Calculated properties

HSE06 on r2SCAN+rVV10 geometries predicts that Al₀.₇₅Sc₀.₂₅N:Si with compensating cation vacancies, layered hexagonal with the layers fixed flat, cation-site fractions 6.25% Si and 2.08% vacant (Al₃₂Sc₁₂Si₃N₄₈ SQS supercell, one configuration, coherent with wurtzite (0001) at -1% biaxial strain) (remark: this method missed its lab check) has a calculated bandgap (counting any defect levels) of 3.09 eV.
HSE06 on r2SCAN+rVV10 geometries predicts that O-deficient, Ca-doped monoclinic Hf₀.₇₅Zr₀.₂₅O₂ (P21/c), 6.25% of cation sites holding Ca and 3.12% of O sites empty for charge neutrality (relaxed lattice parameters and positions (zero stress), one Hf₂₃Zr₇Ca₂O₆₂ SQS, no configurational averaging) (remark: not checked against measurements) has a calculated bandgap (counting any defect levels) of 5.28 eV.
DD-PBE0 on r2SCAN+rVV10 geometries gives perovskite SrTiO3 with 4 Ba for Sr in 8 formula units (one quasi-random cell, (110) film at 0% biaxial strain, space group Cc) (remark: not checked against measurements; for one orientation of the dopants) a calculated bandgap of 3.59 eV.
DD-PBE0 on r2SCAN+rVV10 geometries predicts that TiO₂ (anatase, 16 f.u.) with Ti partially replaced by 1 Be and 2 Sb (most stable of the configurations tested, unstressed, P1 space group) (remark: not checked against measurements) has a calculated bandgap of 3.91 eV.
DD-PBE0 on r2SCAN+rVV10 geometries gives perovskite BaTiO3 with 1 Zn for Ti and 2 Ta for Ti in 8 formula units (lowest arrangement found, stress-free, space group Cm) (remark: not checked against measurements) a calculated bandgap of 3.57 eV.
HSE06 hybrid DFT gives Hf₀.₂₅Zr₀.₇₅O₂ in the tetragonal P42/nmc structure with Ba replacing 3.12% of the cations, charge-balanced by vacancies on 1.56% of the O sites (relaxed lattice parameters and positions (zero stress), one Zr₂₄Hf₇BaO₆₃ SQS, no configurational averaging) (remark: not checked against measurements; the tetragonal cell is distorted, and is tetragonal only on average) a calculated bandgap (counting any defect levels) of 5.60 eV.
DFT-LDA predicts that O-deficient, Pr-doped monoclinic ZrO₂ (P21/c), 12.5% of cation sites holding Pr and 3.12% of O sites empty for charge neutrality (relaxed lattice parameters and positions (zero stress), one Zr₂₈Pr₄O₆₂ SQS, no configurational averaging) (remark: not checked against measurements; 4f levels left out) has a calculated bandgap (counting any defect levels) of 3.54 eV.
HSE06 on r2SCAN+rVV10 geometries gives polar orthorhombic (Pca21) ZrO2 with Nb on 6.25% of the cation sites and N on 3.12% of the anion sites (stress-free, one quasi-random Zr30Nb2O62N2 cell, uniform polarization reversal with the polar and spacer layers swapping roles) (remark: the band's highest image may be no saddle; another path to the same state is lower) a calculated bandgap (at the transition state) of 4.85 eV.
HSE06 on r2SCAN+rVV10 geometries predicts that Hf₀.₅Zr₀.₅O₂:Al,F (P21/c monoclinic) with 6.25% cation-site Al and 3.12% anion-site F (relaxed lattice parameters and positions (zero stress), one Hf₁₅Zr₁₅Al₂O₆₂F₂ SQS, no configurational averaging) (remark: not checked against measurements) has a calculated bandgap (counting any defect levels) of 5.46 eV.
r2SCAN+rVV10 gives antipolar orthorhombic (Pbca) Hf0.25Zr0.75O2 with Ca on 3.12% of the cation sites and compensating vacancies on 1.56% of the O sites (stress-free, one quasi-random Zr24Hf7CaO63 cell) (remark: not checked against measurements) a calculated bandgap (counting any defect levels) of 4.09 eV.
r2SCAN meta-GGA gives monoclinic (P21/c) Hf0.25Zr0.75O2 with Si on 3.12% of the cation sites (stress-free, one quasi-random Zr24Hf7SiO64 cell) (remark: not checked against measurements) a calculated bandgap (counting any defect levels) of 4.22 eV.
HSE06 on r2SCAN+rVV10 geometries gives wurtzite GaN with Sr on 8.33% of the cation sites and Ge on 8.33% of the cation sites (stress-free, one quasi-random Ga40Sr4Ge4N48 cell) (remark: this method missed its lab check) a calculated bandgap (counting any defect levels) of 2.40 eV.
r2SCAN meta-GGA gives polar orthorhombic (Pca21) Hf₀.₅Zr₀.₅O₂ with La on 3.12% of the cation sites and H on 1.56% of the anion sites (relaxed lattice parameters and positions (zero stress), one Zr₁₆Hf₁₅LaO₆₃H SQS, no configurational averaging) (remark: not checked against measurements) a calculated bandgap (counting any defect levels) of 4.51 eV.
DD-PBE0 on r2SCAN+rVV10 geometries gives perovskite SrZrO₃ with 2 N substituting for O and 1 O vacancy per 8 formula units (most stable of the configurations tested, unstressed, P1 space group) (remark: not checked against measurements) a calculated bandgap of 4.03 eV.
DFT-LDA gives a bilayer of BiTeCl (Te-Bi-Cl from the bottom) in AbC AbC stacking (sites lettered from the bottom, anions in capitals) (remark: not checked against measurements) a calculated bandgap of 1.02 eV.
HSE06 on r2SCAN+rVV10 geometries predicts that La-doped rocksalt ZnO with La on 12.5% of cation sites and charge-compensating cation vacancies on 6.25% (relaxed lattice parameters and positions (zero stress), one Zn₃₉La₆O₄₈ SQS, no configurational averaging) (remark: this method missed its lab check) has a calculated bandgap (counting any defect levels) of 3.22 eV.